AsP3, point defect Pb_As in a sheet, 1 in 12 / MACE-MPA-0 (machine-learned potential) / substitution energy 0.38 eV
tetragonal Zr2N in I41/amd, point defect As_N, 1 in 10 / GGA-PBEsol / substitution energy 4.07 eV